At the r2SCAN level, orthorhombic B1 Be1 Pa1 W1 (P2_12_12_1, no. 19) (wavelength: 633, thickness: 10) shows a CIELAB chroma of 3, a solar absorption efficiency of a flat surface of 38 %, a daylight transmittance at a film thickness of 10 nm of 18 %, a hyperbolic bandwidth of 0.00 eV and an absolute reflectance anisotropy between polarizations at 633 nm of 3 points.
According to r2SCAN, tetragonal SrLaGaO4 (strontium lanthanum gallate) (I4mm, no. 107) has a volume of 13.3 Å^3/atom.